Computed values

rMS-RPBEl predicts that InAl2N3 [P-3m1] (+1% uniaxial strain along [1-100]) has a calculated smallest direct gap of 2.869 eV.